## HfO2 (amorphous, 6.7 surface OH per nm²), C atom (in C6H16HfN2; bonded to 2 H, N and C; one of 2 alike) of the adsorbed product of the step O-H* + O-Hf(NEtMe)3* → (O)2Hf(NEtMe)2* + HNEtMe (earlier: Hf(NEtMe)4 binds at O-H and loses NEtMe as HNEtMe), adsorbed at an areal density of 0.84/nm²
r2SCAN ΔSCF on r2SCAN+rVV10 geometries results
remark: its lab check passed, but had no case like this; one small patch, and a learned potential made the glass; the product may have lower forms
E_B(C 1s) (adsorbate-free surface E_vac = 0, calibrated to one experimental line): 290.11 eV

## hydroxylated β-Ga2O3(010) surface with 5.8 terminal and 5.8 bridging OH groups per nm², C atom (in C5H7O2; bonded to O and 2 C; one of 2 alike) of reacted acetylacetone (enol) (split into C5H7O2 (on Ga) and H (on O)), adsorbed at an areal density of 0.73/nm²
r2SCAN ΔSCF on r2SCAN+rVV10 geometries results
remark: its lab check passed, but had no case like this; other products may be lower
E_B(C 1s) (adsorbate-free surface E_vac = 0, calibrated to one experimental line): 292.10 eV

## α-cristobalite SiO2(101) with 4.9 single silanols per nm², C atom (in a molecule with no bond to the surface; bonded to 2 H and 2 C) of intact adsorbed Si(nPr)(OMe)3, coverage 0.61 per nm²
PBEsol ΔSCF on r2SCAN+rVV10 geometries results
remark: its lab check passed, but had no case like this
E_B(C 1s) (adsorbate-free surface E_vac = 0, calibrated to one experimental line): 291.23 eV

## OH- and NH-covered beta-phase Si3N4(0001) (6.0 and 6.0 per nm², respectively), C atom (bonded to 3 H and Ga; one of 3 alike) of intact adsorbed GaMe3, adsorbed at an areal density of 0.67/nm²
HSE06 ΔSCF on r2SCAN+rVV10 geometries results
remark: its lab check passed, but had no case like this; the surface is metastable, as it has a lower form
E_B(C 1s) (adsorbate-free surface E_vac = 0, calibrated to one experimental line): 288.81 eV

## H-covered Ge(100)-p(2×1) with all dimers doubly occupied (one H per dimer Ge), C atom (in C4H10AlO; bonded to 3 H and Al) of the adsorbed product of the step Ge-H* + AlMe2(OiPr) → Ge-AlMe(OiPr)* + CH4, adsorbed at an areal density of 0.78/nm²
HSE06 ΔSCF on r2SCAN+rVV10 geometries results
remark: its lab check passed, but had no case like this; the product may have lower forms
E_B(C 1s) (adsorbate-free surface E_vac = 0, calibrated to one experimental line): 288.38 eV

## adsorbate-free Cu(111), C atom (bonded to 2 H and 2 C; one of 2 alike) of intact adsorbed trimethyl(pyrrolidino)silane, adsorbed at an areal density of 0.67/nm²
PBEsol ΔSCF on r2SCAN+rVV10 geometries results
remark: its lab check passed, but had no case like this
C 1s core-level binding energy relative to E_F (calibrated against one experimental peak): 284.68 eV

## Mo(110)-(2×1) with 0.5 ML of O in threefold hollow sites, C atom (bonded to 3 H and N; one of 8 alike) of intact adsorbed Ti(NMe2)4, adsorbed at an areal density of 0.89/nm²
PBEsol ΔSCF on r2SCAN+rVV10 geometries results
remark: its lab check passed, but had no case like this; at best metastable, as a reacted form is lower
C 1s core-level binding energy relative to E_F (calibrated against one experimental peak): 285.03 eV

## Al2O3 (amorphous, 7.2 surface OH per nm²), C atom (in C16H41N4Ta; bonded to 2 H, N and C; one of 6 alike) of reacted Ta(NtBu)(NEt2)3 (turned into C16H41N4Ta (with H2 from the slab, on O)), adsorbed at an areal density of 0.45/nm²
PBEsol ΔSCF on r2SCAN+rVV10 geometries results
remark: its lab check passed, but had no case like this; one small patch, and a learned potential made the glass; the surface is metastable, as it has a lower form; other products may be lower
E_B(C 1s) (adsorbate-free surface E_vac = 0, calibrated to one experimental line): 290.76 eV

## Si0.5Ge0.5(100)-(2×1) with the dangling bond of every dimer atom saturated by one Cl, C atom (in C2H4; bonded to 2 H and C, and to Ge of the surface) of reacted C2H4 (inserted into a surface Ge-Si bond), adsorbed at an areal density of 0.82/nm²
HSE06 ΔSCF on r2SCAN+rVV10 geometries results
remark: one random arrangement of the alloy; other products may be lower
E_B(C 1s) (adsorbate-free surface E_vac = 0, calibrated to one experimental line): 289.78 eV

## hydroxylated hexagonal La2O3(0001) (10.0 OH/nm²), C atom (in C4H13N2OZr; bonded to 3 H and N; one of 4 alike) of the adsorbed product of the step O-Zr(NMe2)3* + H2O → O-Zr(NMe2)2(OH)* + HNMe2 (earlier: Zr(NMe2)4 binds at O-H and loses NMe2 as HNMe2), adsorbed at an areal density of 0.83/nm²
HSE06 ΔSCF on r2SCAN+rVV10 geometries results
remark: its lab check passed, but had no case like this; one of several forms of this termination; the surface is metastable, as it has a lower form; the product may have lower forms; a little less sure, as it converged slowly
E_B(C 1s) (adsorbate-free surface E_vac = 0, calibrated to one experimental line): 289.18 eV

## hydroxylated (0001) surface of wurtzite ZnO with 5.6 bridging OH groups per nm², C atom (in C6H15InN; bonded to 3 H and N; one of 2 alike) of the adsorbed product of the step O-H* + InMe2(dmp) → O-InMe(dmp)* + CH4 (dmp = 3-dimethylaminopropyl), adsorbed at an areal density of 0.92/nm²
PBEsol ΔSCF on r2SCAN+rVV10 geometries results
remark: its lab check passed, but had no case like this; the slab has an unscreened polarization field; the slab's own field lowers the top's lines by roughly 0.2 eV against the substrate's; the product may have lower forms
E_B(C 1s) (adsorbate-free surface E_vac = 0, calibrated to one experimental line): 289.31 eV